DFT results

- CaPb3Br8 [R-3m]: r²SCAN electronic permittivity 4.14
- monoclinic NbO3CN [P2_1/m]: r²SCAN electronic permittivity 3.75
- tetragonal GeC4 [I4_1/a]: r²SCAN electronic permittivity 7.27, lowest optical vibration at Γ 287 cm⁻¹, highest vibration at Γ, with the longitudinal shift 1103 cm⁻¹, polar coupling factor 1/ε∞ − 1/ε0 0.0176
- cubic sodium barium aluminum hydride (NaBaAlH6) [F-43m]: r²SCAN electronic permittivity 3.63, lowest optical vibration at Γ 90 cm⁻¹, highest vibration at Γ, with the longitudinal shift 1546 cm⁻¹, mean frequency of the polar vibrations 126 cm⁻¹
- tetragonal lithium calcium tin sulfide (Li2CaSnS4) [I-42m]: r²SCAN electronic permittivity 4.82, lowest optical vibration at Γ 97 cm⁻¹, highest vibration at Γ, with the longitudinal shift 453 cm⁻¹
- Sr2ZnAs2 [Pmmn]: r²SCAN electronic permittivity 9.12
- tetragonal lithium magnesium nitride (LiMgN) [P4/nmm]: r²SCAN electronic permittivity 5.04, lowest optical vibration at Γ -129 cm⁻¹, highest vibration at Γ, with the longitudinal shift 717 cm⁻¹
- tetragonal Cd2BaI2Br4 [I4/mmm]: r²SCAN electronic permittivity 4.31
- trigonal K2GeF6 [P-3m1]: r²SCAN electronic permittivity 2.03, lowest optical vibration at Γ 87 cm⁻¹, highest vibration at Γ, with the longitudinal shift 646 cm⁻¹
- orthorhombic CsSbO5H4 [I222]: HSE06 electronic permittivity 2.81, lowest optical vibration at Γ 60 cm⁻¹, highest vibration at Γ, with the longitudinal shift 3608 cm⁻¹
- trigonal Ga2As2Te5 [P-3m1]: r²SCAN electronic permittivity 25.01
- tetragonal Pb3IF5 [P4/nmm]: r²SCAN electronic permittivity 4.15